the reaction ZrCp2Cl* + Al(CH3)3Cl* → Zr(CH3)Cp2Cl* + Al(CH3)2Cl* on Al-terminated D023-ZrAl3(110) was studied in rev-vdW-DF2 (remark: this method puts whole depositions too far uphill), where its reaction energy (each species adsorbed separately) equals -0.05 eV.
Within r²SCAN, the Pd_Si defect in 4H-carborundum (4H polytype, charge +2, on the Si site with 4 C at 1.89 to 1.90 Å) (remark: such values missed their lab check) is found to have an initial-state C 1s binding-energy shift from the perfect crystal (mean over 3 atoms 2.0 Å from the defect's centre, the lower in value of 2 sorts there) of 2.14 eV, an initial-state C 1s binding-energy shift from the perfect crystal (one atom 2.0 Å from the defect's centre, the higher in value of 2 sorts there) of 2.20 eV and an initial-state C 1s binding-energy shift from the perfect crystal (one atom 4.8 Å from the defect's centre) of 0.79 eV.